Simulation summary

With r2SCAN on r2SCAN+rVV10 geometries, we obtain for a C atom (in C8H17CoN2; bonded to H, N and 2 C; one of 2 alike) of the adsorbed product of the step O-H* + Co(iPr-amd)2 → O-Co(iPr-amd)* + HiPr-amd (iPr-amd = N,N'-diisopropylacetamidinato) on SiO₂(101) (α-cristobalite, single SiOH: 4.9 nm⁻²) (coverage 0.61 × 10¹⁴ cm⁻²) (remark: the product may have lower forms) a net Bader charge of the carbon atom in the ground state of 0.42 e, a Bader charge of C with the core hole (hole charge included) of -0.71 e, a number of electrons gained by the adsorbate on core-hole formation from Bader analysis, which overestimates the charge transfer of 0.11 and a peak-to-peak variation of the initial-state carbon 1s shift among like atoms of 0.08 eV.